Calculated properties

diyttrium carbide (Y2C), thin film exposing the (11-20) face, roughly 7 Å in thickness, outermost Y sites occupied by Sc | HSE06 | calculated band gap 0.00 eV
As2BaIr, thin film exposing the (001) face, thickness: approx. 11 Å, indexing: ordered cell, substitution: Ni for outermost Ir | HISS | calculated band gap 0.00 eV
AlAs8Ga3In4 [Pm], neutral As vacancy (site 7 of 8), 32 atoms per supercell, pure elements as reference | HSE06 (remark: doubtful: it includes the strain energy of another functional's geometry) | defect formation energy 3.11 eV
Cu4Ge2Ti3 [P-62m] | HSE06 (remark: doubtful: it includes the strain energy of another functional's geometry) | energy of formation -0.35 eV per atom
IrPt3Sb8 [R-3], Bi replacing Sb (next to 3 Pt and 1 Sb), 12.5% Bi substitution | r2SCAN+SOC (remark: doubtful) | density of states within about 0.4 eV of the Fermi level 0.384 states/eV per atom
CaCu2Zn2 [I4/mmm], (100) surface plane, 6.2 Å thick film | HSE06 | density of states within about 0.2 eV of the Fermi level 0.287 states/eV per atom
AuZnZr2 [I4/mmm] | r²SCAN | lattice constant a 4.274 Å | lattice constant c 8.270 Å
Al11Re4 [P-1] | BEEF-vdW | density of states within about 0.4 eV of the Fermi level 0.226 states/eV per atom
Cd2Si [Fm-3m] | HSE06 | calculated band gap 0.00 eV
NbW2 [P-3m1], (10-10) surface, 11.7 Å film | PBEsol | surface energy 3.63 J/m²
Sc3AuGa2 [P4/mmm], (110) surface, 4.8 Å film | PBEsol (remark: doubtful) | density of states within about 0.2 eV of the Fermi level 1.178 states/eV per atom
CaCr2HfO6 [R3], Mn substituting for Cr (site 1 of 2), 1 in 8 | r²SCAN | calculated widest gap near the Fermi level 0.671 eV | calculated gap between filled and empty levels 0.538 eV
FrAuI2Cl [I4/mmm], (100) surface, 12.2 Å film | HISS | electron affinity 4.92 eV
RbBS2 [R-3c], (11-20) surface, 7.9 Å film | PBEsol | electron affinity 1.39 eV
CeKSe4 [P4/nbm], (100) surface plane, 6.3 Å thick film | PBEsol | surface energy 0.56 J/m²
Al5Co6Nb [Cmmm], neutral Nb-on-Al antisite (site 3 of 3), 36-atom simulation cell | PBEsol | density of states within about 0.4 eV of the Fermi level 0.570 states/eV per atom | spin polarisation near the Fermi level 25.52 % | net spin moment of the cell 7.747 μB | largest spin moment on one atom 0.512 μB